Calculated properties

BeW2N4 (0001) (R-3m) / r2SCAN+rVV10 / E_vac − E_F 7.10 eV
YbGa7Al7SiAs16 (C2), (100) surface / r2SCAN / surface energy per unit area 0.73 J/m2
La2CuO2(O2)2 (01-1) (P-1) / r2SCAN+U+rVV10 (remark: may be polar) / surface energy per unit area 0.98 J/m2
SrMgO2 (P4/mmm) / r2SCAN+U / cell volume per atom 13.9 Å³/atom
type-II clathrate Si / r2SCAN / Wulff-shape surface energy Σγ_hkl A_hkl/ΣA_hkl 1.17 J/m2 / percentage of total facet area from the dominant form in the equilibrium morphology 34 % / flatness of the Wulff polyhedron 1 / elongation of the Wulff shape 1 / Wadell sphericity of the Wulff polyhedron 0.98 / formation energy at a particle size of 5 nm 0.292 eV atom⁻¹ [expt.: Si (phase not stated): surface energy = 1.8 J/m² (77 K, in liquid nitrogen)]
AgIn23Sb8S48 (Pm) / HSEsol / theoretical band gap including spin-orbit coupling 1.85 eV / ρ_calc 4.68 g/cm³ / energy relative to competing phases 61 meV atom⁻¹
Cd2Rh2O7 (Fd-3m) / r2SCAN / ρ_calc 7.05 g/cm³ / energy relative to competing phases 26 meV atom⁻¹ / atomization energy per atom 3.95 eV atom⁻¹ / electronic density of states at the Fermi level N(E_F) 0.54 per eV per atom
spinel CdGa2O4 (Fd-3m) / the study of doping limits (r2SCAN, against HSE06's band edges) / lowest Fermi level attainable by p-type doping, referenced to the VBM 2.52 eV / CBM energy minus n-type Fermi-level pinning energy -0.56 eV
BeV2O6 (I41/acd) / r2SCAN / cell volume per atom 16.3 Å³/atom
Ba3BiO5 (C2/m) / r2SCAN / enthalpy of formation -2.33 eV atom⁻¹
La3Ga2CrO9 (C2) / r2SCAN / largest site-resolved magnetic moment 2.35 μB / spontaneous magnetization 0.00 T / lowest energy among non-FM spin configurations, referenced to FM -28 meV per magnetic atom
Sr2Ca2Cu(PO4)3 (I-4) / r2SCAN / ρ_calc 3.66 g/cm³ / energy relative to competing phases 68 meV atom⁻¹ / atomization energy per atom 5.64 eV atom⁻¹
LiP3H2 (Pna21) / HSE06 / theoretical lowest direct bandgap 3.05 eV
Hf11ZrNi12 (Imm2) / r2SCAN / average energy of a set of vacancies 2.25 eV
Cs2Cd2O3 (P21/m) / r2SCANh / theoretical energy band gap 2.15 eV
PbMgTeO6 (P321) / r2SCAN / shear modulus μ 61 GPa / E-modulus 158 GPa